DFT results

rev-vdW-DF2 run on (100) face of bare copper, ordered monolayer of the carboxylic acid C9H18O2 (R-COOH → RCOO* + ½ H2, R = octyl) (remark: not checked against measurements; a small difference, which magnifies errors) finished: energy change per molecule added on taking the packing density from 3.94 to 4.51 per nm² (negative if energy is released) = -1.6 eV, energy change per molecule added on taking the packing density from 4.51 to 5.26 per nm² (negative if energy is released) = -1.4 eV
rev-vdW-DF2//r²SCAN+rVV10 run on a-HfO2 slab with 6.7 surface OH per nm², inhibitor layer of acetylacetone (enol) (bound by Hacac + OH* → C5H7O2* + H2O), 1.19 nm² supercell (remark: r2SCAN+rVV10 missed its lab check on layers' densities and losses; one patch of a glass that a learned potential made) finished: reaction energy per additional molecule on increasing the coverage from 0 to 0.8 nm⁻² = -0.59 eV, reaction energy per additional molecule on increasing the coverage from 0.8 to 1.7 nm⁻² = -0.43 eV, reaction energy per additional molecule on increasing the coverage from 1.7 to 2.5 nm⁻² = -0.48 eV, reaction energy per additional molecule on increasing the coverage from 2.5 to 3.3 nm⁻² = -0.13 eV, reaction energy per additional molecule on increasing the coverage from 3.3 to 4.2 nm⁻² = 0.74 eV